Within PBEsol, Mn3Pt3Ni2 (space group P4mm) (remark: not the ground state) is found to have a density of states within about 0.2 eV of the Fermi level of 1.094 states/eV per atom, a spin polarisation near the Fermi level of 2.96 % and a largest spin moment on one atom of 3.221 μB.
Within PBEsol, Zr2FeBiTe2 (space group P-4m2) (biaxial ε_∥ = +3%, (001) plane) is found to have a density of states within about 0.2 eV of the Fermi level of 0.789 states/eV per atom, a spin polarisation near the Fermi level of -26.19 %, a largest spin moment on one atom of 2.511 μB and a mean in-plane stress, positive in tension of 4.045 GPa.
hcp Au (space group P6_3/mmc) was studied in r²SCAN, where its density of states within about 0.2 eV of the Fermi level equals 0.288 states/eV per atom and its mean Fermi velocity equals 13.42 10⁵ m/s.
Ti4InAlP2 (space group P-6m2) was studied in LDA, where its density of states within about 0.2 eV of the Fermi level equals 0.452 states/eV per atom.